Calculated properties

Compound & Symmetry & System & Theory & Remark & Result \\
\hline
hexagonal TiWN$_2$ & P-6m2 & - & GGA-PBE & - & DOS near E$_F$ (about ±0.4 eV) 0.234 states/eV per atom \\
ZrTiSi2 & Pmc21 & - & GGA-PBEsol & - & DOS near E$_F$ (about ±0.4 eV) 0.378 states/eV per atom \\
hexagonal CaCuP & P6$_3$/mmc & - & GGA-PBE & doubtful & DOS near E$_F$ (about ±0.4 eV) 0.116 states/eV per atom \\
NiAs-type scandium monotelluride & P6$_3$/mmc & under +1% of biaxial strain in the (0001) plane & GGA-PBEsol & - & DOS near E$_F$ (about ±0.4 eV) 0.750 states/eV per atom \\
monoclinic HfTiSi$_3$Ge & Cm & Mg dopant on a Ti site (MgTi) (site 1 of 2), 1 in 4 & optB88-vdW & - & DOS near E$_F$ (about ±0.4 eV) 0.254 states/eV per atom \\
hexagonal WAl$_5$ & P6$_3$22 & - & r²SCAN & - & DOS near E$_F$ (about ±0.4 eV) 0.160 states/eV per atom \\
orthorhombic NiCo$_3$Si$_8$ & Cmmm & neutral Si interstitial (Si$_\text{i}$), 24-atom cell & GGA-PBEsol & - & DOS near E$_F$ (about ±0.4 eV) 0.246 states/eV per atom \\
orthorhombic HfN (hafnium nitride) & Immm & - & GGA-PBE & - & DOS near E$_F$ (about ±0.4 eV) 0.297 states/eV per atom \\
tetragonal Al$_2$MnCu & P4/mmm & Co dopant on a Cu site (CoCu), 1 in 8 & GGA-PBEsol & doubtful: the average over energy may be far from the value at the Fermi level itself, and can even change the other way & DOS near E$_F$ (about ±0.4 eV) 0.493 states/eV per atom; degree of spin polarisation around E$_F$ -24.21 % \\
rocksalt zirconium carbide & Fm-3m & - & revPBE & - & DOS near E$_F$ (about ±0.4 eV) 0.156 states/eV per atom \\
hexagonal WMo$_2$TiSe$_8$ & P-6m2 & - & PBE+D3(BJ) & - & DOS near E$_F$ (about ±0.4 eV) 0.195 states/eV per atom \\
hexagonal iron telluride & - & (11-20) surface, 4.0 Å film & GGA-PBEsol & - & DOS near E$_F$ (about ±0.4 eV) 1.585 states/eV per atom; degree of spin polarisation around E$_F$ -33.11 %; maximum local spin moment 2.854 μB \\
monoclinic ZrAl$_3$ (zirconium trialuminide) & C2/m & In dopant on an Al site (InAl) (site 2 of 3), 1 in 24 & r²SCAN & - & DOS near E$_F$ (about ±0.4 eV) 0.243 states/eV per atom \\
orthorhombic NiFe & Fmmm & neutral Ni vacancy defect (VNi) (next to 7 Fe and 5 Ni), 32-atom cell & GGA-PBEsol & - & DOS near E$_F$ (about ±0.4 eV) 0.992 states/eV per atom; degree of spin polarisation around E$_F$ -33.22 %; total spin moment m$_s$ of the cell 50.02 μB; maximum local spin moment 2.693 μB \\
trigonal InBPAs & P3m1 & neutral As antisite on the P site (AsP), 36-atom cell & revTPSS & - & DOS near E$_F$ (about ±0.4 eV) 0.099 states/eV per atom \\
orthorhombic AgCuZn & Imma & - & GGA-PBEsol & - & DOS near E$_F$ (about ±0.4 eV) 0.338 states/eV per atom \\
MoWReS6 & Cm & - & rev-vdW-DF2 & doubtful & DOS near E$_F$ (about ±0.4 eV) 0.430 states/eV per atom \\
6R-TaS2 & R3m & neutral H interstitial, 24-atom cell & r2SCAN+SOC & - & DOS near E$_F$ (about ±0.4 eV) 0.413 states/eV per atom \\
hR6-calcium disilicide & - & neutral Si vacancy defect (VSi) (site 2 of 2), 24-atom cell & r²SCAN & - & DOS near E$_F$ (about ±0.4 eV) 0.229 states/eV per atom \\
orthorhombic FeCoPd$_2$ & Pmmm & - & r²SCAN & - & DOS near E$_F$ (about ±0.4 eV) 0.687 states/eV per atom; degree of spin polarisation around E$_F$ -65.08 %; maximum local spin moment 3.332 μB \\
tetragonal WMoC & I-4m2 & neutral H interstitial defect (H$_\text{i}$), 30-atom cell & GGA-PBE & - & DOS near E$_F$ (about ±0.4 eV) 0.422 states/eV per atom \\
cubic ordered Sr$_{0.75}$Ca$_{0.25}$Pb$_3$ & Im-3m & - & GGA-PBEsol & doubtful & DOS near E$_F$ (about ±0.4 eV) 0.462 states/eV per atom \\
cubic MgLaAuAl & F-43m & - & revPBE & - & DOS near E$_F$ (about ±0.4 eV) 0.425 states/eV per atom \\
B2 YIn & Pm-3m & - & GGA-PBEsol & - & DOS near E$_F$ (about ±0.4 eV) 0.582 states/eV per atom; Hill shear modulus 23.55 GPa; aggregate Young's modulus Y (VRH) 62.91 GPa; elastic stiffness constant C$_{11}$ 72.52 GPa; elastic stiffness constant C$_{12}$ 59.48 GPa; elastic stiffness constant C$_{44}$ 51.34 GPa \\
monoclinic Pt$_2$Ni$_3$ & C2/m & - & GGA-PBEsol & - & DOS near E$_F$ (about ±0.4 eV) 1.488 states/eV per atom; degree of spin polarisation around E$_F$ -41.36 %; maximum local spin moment 0.672 μB \\
ThSiS & I4/mmm & Ge substituting for Si, 1 in 10 & GGA-PBEsol & doubtful & DOS near E$_F$ (about ±0.4 eV) 0.222 states/eV per atom \\
NbMoSe2S2 & P3m1 & - & PBE+D3(BJ) & - & DOS near E$_F$ (about ±0.4 eV) 0.390 states/eV per atom \\
trigonal LiPdGaCl$_6$ & P-31c & Co dopant on a Ga site (CoGa), 1 in 4 & GGA-PBEsol & - & DOS near E$_F$ (about ±0.4 eV) 0.524 states/eV per atom \\
Al4P3Sb & R3m & Fe substituting for Al (site 4 of 4), 1 in 16 & GGA-PBEsol & - & DOS near E$_F$ (about ±0.4 eV) 0.165 states/eV per atom; degree of spin polarisation around E$_F$ -37.72 %; total spin moment m$_s$ of the cell 4.1 μB; maximum local spin moment 2.902 μB \\
linnaeite (tricobalt tetrasulfide) & - & P dopant on a S site (PS), 6.25% P & r²SCAN & - & DOS near E$_F$ (about ±0.4 eV) 0.660 states/eV per atom \\
Cr3Si-type Ti$_3$Hg & - & neutral Ti vacancy defect (VTi), 32-atom cell & r²SCAN & - & DOS near E$_F$ (about ±0.4 eV) 1.123 states/eV per atom \\
monoclinic HfTaRu$_2$O$_8$ & C2/m & - & LAK & - & DOS near E$_F$ (about ±0.4 eV) 0.291 states/eV per atom; degree of spin polarisation around E$_F$ -93.00 %; maximum local spin moment 1.199 μB \\